DFT results

* BaFe(PO4)2 (space group C2/m): Boltzmann equation in r2SCAN+U (remark: without scattering by electrons or spins; metallic, and in good metals electrons carry most of the heat; the lattice part leaves out scattering by electrons, so may be too high) lattice thermal conductivity anisotropy κ_max/κ_min at 300 K (r2SCAN+U) 1.75, r2SCAN+U phonon thermal conductivity at 300 K in the direction of poorest heat conduction 1.31 W/m·K, Tr(κph)/3 at 300 K from the phonon Boltzmann equation at the r2SCAN+U level 1.74 W/m·K
* In8Sn (space group I4/mmm), (101) surface: r2SCAN specific surface energy 0.35 J m⁻²